DFT results

We ran HSE12s on AgCu<sub>3</sub> (space group Imma) and found that its calculated bandgap is 0.00 eV.
We ran hybrid DFT (HSE06) on the (010) surface of Ga2S2Te (space group Cc) (13.9 Å film) and found that its surface energy is 0.54 J/m^2.
When MgLu2TiO6 (space group R-3) is calculated with r2SCAN+rVV10, the harmonic mean of the directional hole effective masses is 0.965 mₑ.
When Y<sub>4</sub>Lu<sub>4</sub>C<sub>3</sub>N (space group C2/m) is calculated with DFT (r2SCAN), the ρ is 7.213 g cm⁻³, the average distance from each atom to its closest neighbor is 2.414 Å, the a is 12.20 Å, the b-axis length is 7.066 Å, the c-axis lattice parameter is 7.200 Å and the lattice angle β of the conventional cell is 124.9 degrees.
We ran DFT (PBEsol) on Li<sub>3</sub>LaBi<sub>2</sub> (space group C2/m) and found that its a is 8.116 Å, its b-axis length is 4.688 Å, its c-axis lattice parameter is 7.467 Å, its ρ is 6.753 g cm⁻³, its average distance from each atom to its closest neighbor is 2.908 Å and its average bond length from La to its 14 closest atoms is 3.574 Å.
When Hf<sub>6</sub>CuAs<sub>2</sub>(10-10) (space group P-62m) (12.7 Å thick) is calculated with DFT (r2SCAN), the electronic density of states near the Fermi level (within about 0.2 eV) is 0.826 states/eV per atom.
When the (110) surface of MgMnBi2S4Br2 (space group C2/m) (11.1 Å film) is calculated with DFT (r2SCAN) (remark: not the ground state), the electron affinity (EA) is 4.04 eV.
When a neutral Ba monovacancy (site 2 of 2) in 6H-BaFeO<sub>3</sub> (space group P6<sub>3</sub>/mmc) (30-atom simulation cell) is calculated with LDA+U, the electronic density of states near the Fermi level (within about 0.4 eV) is 0.175 states/eV per atom, the spin polarization near the Fermi level is 32.24 %, the net magnetic moment of the simulation cell (spin only) is 22.15 μ_B and the largest atomic spin magnetic moment is 4.139 μ_B.
We ran DFT (r2SCAN) on Hf substituting for Sc in ScGaAl (space group P-6m2) (1 in 12) and found that its a is 4.350 Å, its c-axis lattice parameter is 3.231 Å, its ⟨d⟩ from the doped site to its 14 NNs is 3.025 Å and its lattice volume change on a per-atom basis is -0.381 %.
We ran revPBE0 on 15R-carborundum (space group R3m) and found that its calculated widest band gap in the vicinity of the Fermi level is 3.593 eV and its calculated highest occupied to lowest unoccupied eigenvalue gap is 3.593 eV. Measurements on it find a band gap of 3.0 eV (15R, indirect).
We ran DFT (r2SCAN) on a neutral Mn-on-Sr antisite in SrCaMnO4 (space group I4mm) (28-atom cell) and found that its net magnetic moment of the simulation cell (spin only) is 5 μ_B and its largest atomic spin magnetic moment is 4.247 μ_B.
We ran hybrid DFT (HSE06) on perovskite YGaO<sub>3</sub>(1 0 0) (8.3 Å thick) and found that its calculated bandgap is 4.22 eV.
We ran MS0 on a neutral Zn monovacancy (site 1 of 2) in ordered Mg<sub>0.25</sub>Cd<sub>0.25</sub>Zn<sub>0.5</sub>O (space group I-4) (32-atom simulation cell) and found that its net magnetic moment of the simulation cell (spin only) is 2 μ_B and its largest atomic spin magnetic moment is 0.413 μ_B.
We ran SOGGA on LuGe (space group P21/m) and found that its cell volume per atom is 20.3 A^3/atom.
When a substitutional Sn impurity at the Ge site in ordered Ge<sub>0.2</sub>Si<sub>0.8</sub>C (space group C2) (site fraction 1/4) is calculated with hybrid DFT (HSE06), the calculated widest band gap in the vicinity of the Fermi level is 1.486 eV and the calculated highest occupied to lowest unoccupied eigenvalue gap is 1.486 eV.
When Cr2SnSi3 (space group C2) is calculated with DFT (r2SCAN), the calculated bandgap is 0.18 eV.